Computed values

With rev-vdW-DF2, we obtain for Fe<sub>2</sub>CuPt (P4/mmm, #123) (remark: doubtful: it includes the strain energy of another functional's geometry) a formation energy referenced to the Pm-3m phases of Fe<sub>3</sub>Pt and Cu<sub>3</sub>Pt of 5.831 meV per atom.